formula; space group; case; method; remark; result
TS of the ligand exchange SiBr₄(g) + AlCl₃(g) → SiBr₃Cl(g) + AlBrCl₂(g); -; singlet-state reaction; ωB97X-D3(BJ); -; "magnitude of the imaginary wavenumber 72 cm⁻¹; net Hirshfeld charge on the first reactant moiety 0.07 e"
amorphous In-Ga-O with In:Ga = 3:1; -; "H atom (neighbours In at 1.77 Å (which has 4 O), In at 2.05 Å (5 O); nearest O at 2.62 and 2.76 Å) at interstitial H (charge -1; as H on metal; nearest metals In at 1.8 Å, In at 2.0 Å, Ga at 3.3 Å, Ga at 3.4 Å and Ga at 3.5 Å)"; HSE06 on r2SCAN geometries; "such values missed their lab check, which had only other elements; a learned potential made the glass; usually not the lowest form at this charge; includes a lasting rearrangement of the glass"; "²H quadrupolar coupling constant (C_Q) 0.056 MHz; quadrupolar asymmetry parameter ηQ 0.45"
a Si dangling bond (backed by three N) near the interface of Si3N4 on the polar faces of GaN; -; 1.0 Å into the amorphous Si3N4 from interface 2, the N face, (000-1), of GaN against Si3N4, total charge 0, reaction: Si• + H2S → Si-SH + H; HISS; "one path at one site in one model; the bonds that change differ from those named; the end was held apart, and is no minimum; the path dips below its end; not checked against measurements"; relative energy of the final state (zero: separated neutral dangling bond and H₂S gas molecule) 1.48 eV
polar orthorhombic (Pca21) ZrO2 with Sc on 6.25% of the cation sites and compensating vacancies on 1.56% of the O sites; -; (111) film at +3% biaxial strain, one quasi-random Zr30Sc2O63 cell, single domain, axis 1 the long one and 3 along the polarization as counted from fluorite; LDA; not checked against measurements; "elastic stiffness constant C44 58 GPa; elastic stiffness constant C55 26 GPa; elastic stiffness constant C66 60 GPa"
CH₃CH₂CH₃_ads → CH₃CH₂CH₂_ads + H_ads on silicon-terminated CoSi₂(111); -; -; rev-vdW-DF2; this method missed its lab check; "activation energy from the adsorbed reactant 1.26 eV; energy of the activated complex relative to the reactant in the gas phase 0.97 eV"
m-ZrO₂; -; Cu at the Zr position (CuZr); HSE06; -; "shortest Cu–O bond length, q = -1 1.81 Å; off-center displacement of Cu (charge state -1) 0.81 Å; shortest Cu–O bond length, q = -2 1.90 Å; off-center displacement of Cu (charge state -2) 0.69 Å; shortest Cu–O bond length, q = -3 1.95 Å; off-center displacement of Cu (charge state -3) 0.91 Å"
alpha-quartz SiO₂; -; interstitial Cu atom (Cuᵢ); r2SCAN with HSE06 band edges; "a lower state may be missing; such peaks were too low in GaN"; peak photon energy emitted if hole capture by the -1 charge state is radiative 4.49 eV
amorphous In-Zn oxide (In:Zn = 1:1); -; "In atom (bonded to 5 O; 1.81 Å from the defect) at an O vacancy (charge +2; the missing O was bonded to 4 In; nearest metals In at 1.8 Å, In at 2.3 Å, In at 2.7 Å, In at 2.7 Å and In at 3.4 Å)"; r2SCAN; "not checked against measurements; a learned potential made the glass; the structure isn't a minimum in HSE06; includes a lasting rearrangement of the glass; without the cell's charged background, about 0.2 eV higher per unit of positive charge; with the core hole its sign may differ"; "initial-state ΔBE(In 1s) vs. the In mean in the defect-free film 0.34 eV; defect-induced initial-state shift in the In 1s binding energy of the same atom -0.23 eV"
gaseous CH2C(NH2)NH2; -; 10 Pa in 100 Pa of N2; unimolecular rate theory on r2SCAN-D4//PBE0-D3(BJ); "the same calculation in ωB97M-V missed its lab check on main-group rates; faster routes may be missing"; "log k upper limit (base 10, k in s⁻¹) for total one-step unimolecular decomposition at 100 °C -30.1; log k upper limit (base 10, k in s⁻¹) for total one-step unimolecular decomposition at 200 °C -20.1; log k upper limit (base 10, k in s⁻¹) for total one-step unimolecular decomposition at 300 °C -13.6; log k upper limit (base 10, k in s⁻¹) for total one-step unimolecular decomposition at 400 °C -9.0; lower-limit temperature for total one-step unimolecular decomposition at 0.01 s⁻¹ 645 °C"
ZrO₂:Si (Pca2₁, Si on 6.25% of cation sites); -; (111) film, -2% biaxial strain, one Zr₃₀Si₂O₆₄ SQS; r2SCAN+rVV10; the polar phase is strongly distorted; "average effective coordination number of Si 4.9; average first-shell bond length of Si 1.734 Å; average effective coordination number of Zr 6.4; average first-shell bond length of Zr 2.119 Å; average effective coordination number of O 3.0; average first-shell bond length of O 2.074 Å"
AsH3 adsorbed on 4H-SiC(0001), with one OH on each top Si atom; -; coverage 1.02 per nm², intact; RPBE-D3//r2SCAN+rVV10; "not checked against measurements; an idealized termination"; E_ads (negative for stable adsorption) -0.20 eV
P21/c Hf₀.₅Zr₀.₅O₂ with 6.25% of the cations replaced by Sc and 3.12% by W; -; cell and ions relaxed to zero stress, single Zr₁₅Hf₁₄Sc₂WO₆₄ SQS cell; HSE06; not checked against measurements; computed energy band gap (counting any defect levels) 3.96 eV
Si2N2O; Cmc21; C on N's site next to a vacancy of O, charge 0, spin 1/2, about C1 symmetry, nucleus: Si with 2 N at 1.76 to 1.77 Å and 1 C at 1.84 Å, 1.84 Å from the atom with the most spin; DD-PBE0 on HSE06 geometries; -; N↑ − N↓ in the atom's Voronoi cell 0.010 electrons
adsorbate-free Mo(110); -; "surface Mo atom (bonded to 10 Mo, and to 2 C of the adsorbate; level with the adsorbate-free surface's top heavy atom; one of 2 alike) beside intact adsorbed pyrrole, at a coverage of 0.89/nm²"; r2SCAN+rVV10; -; "minimum bond distance r_min(Mo–Mo) 2.67 Å; maximum Mo–Mo bond length 3.22 Å; shortest Mo–C bond length to the adsorbate 2.20 Å; maximum Mo–C bond distance to the adsorbate 2.39 Å"
GaInZnO₄; R3m, #160; Li at the Zn position (LiZn), orientationally averaged, ordered configuration, 1×10²⁰ cm⁻³ defects in the -1 charge state, without scattering by free carriers; HSE06 (partly with r2SCAN force constants) + T-matrix and Boltzmann transport; "the same calculation in r2SCAN missed its lab check on dopants that give free carriers; the defect's scattering is probably a little low; the real, disordered material conducts heat much less well"; "lattice thermal conductivity κL at 200 K 38.2 W/m-K; lattice thermal conductivity κL at 400 K 16.4 W/m-K; lattice thermal conductivity κL at 600 K 10.5 W/m-K"
intermediate of the gas-phase oxidative addition Mo(CH2CHCH2)Cp(CO) + Si2H6 → Mo(CH2CHCH2)(SiH3)2Cp(CO); -; 2S+1 = 1, both reactant-side and product-side bonds present; ωB97X-D3(BJ); -; "internuclear distance R(Si-Si) of the bond that undergoes scission 2.79 Å; Mayer bond index of the scissile Si–Si bond 0.21; molybdenum–silicon distance of the shorter bond formed during the reaction 2.53 Å; Mayer bond order of the shorter Mo-Si bond formed in the reaction 0.78; r(Mo–Si) for the longer of the bonds formed in the reaction 2.55 Å; Mo-Si Mayer index, longer of the reaction's new bonds 0.76"
acid hydrolysis of the Si–N bond in the SiCN cluster model Si(NH₂)₃-NHCH₃ by aqueous H₃O⁺; -; with 3 extra explicit water molecules and 1 M etchant, via an associative route; r2SCAN-D4/SMD//B3LYP-D4; "this method missed its lab check; probably overstates the barrier, as another protonated group would leave first; ωB97M-V's Si-N barriers are far below those from measured etch rates"; "largest free energy barrier at 25 °C measured from the reactants or any preceding minimum 42.8 kJ mol⁻¹; base-10 logarithm of the per-bond Eyring rate in s⁻¹ at 25 °C and an etchant concentration of 1 mol L⁻¹ 5.3"
the first intermediate in the aqueous cleavage of the P-F bond of [PH(O)2-F]⁻ by acid hydrolysis with H3O⁺; -; "3 further explicit waters, etchant at 1 mol/L, associative path; at this point: adduct"; ωB97M-V/SMD//B3LYP-D4; -; "Wiberg index of the scissile P–F bond to the leaving group 0.40; IAO charge on the central P atom 1.97 e; IAO partial charge of the leaving fluorine atom -0.68 e"
polar orthorhombic (Pca21) HfO2 with Mg on 3.12% of the cation sites and compensating vacancies on 1.56% of the O sites; -; (001) film at +3% biaxial strain, one quasi-random Hf31MgO63 cell, uniform polarization reversal with the polar and spacer layers swapping roles; HSE06 on r2SCAN+rVV10 geometries; "not checked against measurements; the path passes a structure below both polar states"; ferroelectric switching barrier 7.0 meV per formula unit
ScAl7N8; Cm; Re on Sc's site, an ordered alloy; DD-RSH-CAM; -; photoluminescence linewidth at 300 K for recombination of a valence-band hole with the defect in charge state +1 0.60 eV
ZrHfO₄; Pc, #7; Si-O pair (Si_Hf–Oᵢ), alloy with ordered site occupancies, energetically preferred defect structure taken separately for each charge; r2SCAN; not checked against measurements; "(2+/0) thermodynamic transition level above the valence band edge 0.43 eV; pressure coefficient of the energy separation from the VBM up to the (+2/0) level -15 meV/GPa; pressure coefficient of the energy separation from the (+2/0) level up to the CBM 28 meV/GPa"
zinc-blende SiC (3C, F-43m) containing 7.6×10²⁰ Sb atoms/cm³ in place of 1.56% of the C atoms; -; periodic dopants in charge state q = 0, undoped lattice parameters from r2SCAN, w/o SOC; HSE06 on r2SCAN geometries; not checked against measurements; "Fermi level relative to the conduction band minimum in the rigid-band model of the undoped host with the same number of electrons 0.431 eV; N(EF) of the undoped host with rigid bands filled to the same electron concentration 2.8e+21 per eV per cm³"
magnesium- and tin-codoped wurtzite AlN, with 12.5% and 12.5% of cation sites occupied, respectively; -; cell and ions relaxed to zero stress, single Al₃₆Mg₆Sn₆N₄₈ SQS cell; LDA; -; "ε⊥^S (static, E ⊥ c) 8.84; clamped static relative permittivity along the c axis 10.62"
originally adsorbate-free Si(100) with buckled dimer rows in p(2×2) order, with 6.8 Br nm⁻² added by adsorption; -; removal of one surface atom as SiBr4(g), surface area of 1.18 nm² per cell; HSE06//r2SCAN+rVV10; "not checked against measurements; an upper bound"; E_removal (easiest site found, any ligands from the surface) 5.53 eV